DFT results

| Compound | Case | Functional | Remark | p-type SBH (polarization into the interface) [eV] |
|---|---|---|---|---|
| FE HfO2(001) (Pca2_1) between Co-terminated CoSi2(001) plates with no voltage across them | thickness = 8 cation planes, misfit strain applied to the fluorite-type CoSi2 electrodes, abrupt interfaces and a single domain assumed, polarization w.r.t. nonpolar cubic fluorite | self-consistent HSE06 on r2SCAN+rVV10 geometries | the same calculation in HSE06 missed its lab check; the electrode is strained by up to 5.6%; sensitive to the k-mesh; a hybrid is unreliable in the metal | 2.19 |
| FE HfO2(001) (Pca2_1) between Ni-terminated NiSi2(001) plates with no voltage across them | thickness = 8 cation planes, misfit strain applied to the fluorite-type NiSi2 electrodes, abrupt interfaces and a single domain assumed, polarization w.r.t. nonpolar cubic fluorite | LDA on r2SCAN+rVV10 geometries | the same calculation in HSE06 missed its lab check; the electrode is strained by up to 6.7% | 1.54 |
| NbN/o-HfO2/NbN stack in short circuit ((001)-oriented Pca2_1 film, N-terminated (111) electrodes) | monodomain film of 8 cation layers, rocksalt NbN electrodes strained to the film lattice, sharp interfaces, P relative to cubic fluorite | PBEsol on r2SCAN+rVV10 geometries | the same calculation in HSE06 missed its lab check; an electrode reconstructed | 0.51 |